Calculated properties

formula & symmetry & case & theory & remark & result \\
\hline
Mg$_{2}$Rh$_{3}$In & Cmmm & (010) face, 13.2 Å thick layer & HSE06 & doubtful: it includes the strain energy of another functional's geometry & surface energy 1.8 J/m2 \\
TaNi$_{5}$ & C2/m & (110) face, 12.8 Å thick layer & PBEsol & - & surface energy 2.9 J/m2 \\
Rb2NaRhCl6 & P-3m1 & (10-10) surface, 6.0 Å film & r2SCAN & - & surface energy 0.1 J/m2 \\
Zr$_{2}$Nb$_{2}$Pd & I4/mmm & Zr$_{\mathrm{Pd}}$ (q = 0) defect, 25-atom cell, chemical potentials of the pure elements & rSCAN & doubtful: it includes the strain energy of another functional's geometry & formation energy 2.5 eV \\
TaNb$_{2}$W$_{8}$ & C2/m & (001) face, 20.6 Å thick layer & r2SCAN+SOC & - & work function 3.9 eV \\
TaNb2W3 & P2/m & - & r2SCAN & - & density of states within about 0.4 eV of the Fermi level 0.733 states/eV per atom \\
Ag$_{2}$In$_{3}$ & C2/m & (100) face, 9.0 Å thick layer & HSE06 & - & work function 4.2 eV \\
Ba$_{5}$ZnIn$_{2}$ & - & (010) film, ≈7-Å-thick layer with the outermost Ba substituted by Ca, indices in the ordered crystal's lattice basis & PBEsol & - & mean distance to the nearest neighbour 3.330 Å; height between the outermost atoms 5.519 Å; distance from a replaced site to the nearest atom of the rest of the film 3.109 Å \\
MoPt3 & P63/mmc & - & LDA & - & volume 15 Å³/atom \\
Ni$_{3}$Cu & R$\bar{3}$m & (11$\bar{2}$0) face, 7.4 Å thick layer & r2SCAN & - & work function 4.2 eV \\
ZrTi$_{2}$N$_{2}$O$_{3}$ & C2/m & C$_{\mathrm{N}}$ defect (next to 4 Ti), 1 out of 12 & PBEsol & - & net spin moment of the cell 1 μB; largest spin moment on one atom 0.401 μB \\
YAlN$_{2}$ & P$\bar{4}$m2 & Al$_{\mathrm{Y}}$ (q = 0) defect, 32-atom cell, chemical potentials of the pure elements & MACE-MPA-0 (machine-learned potential) & - & formation energy -0.2 eV \\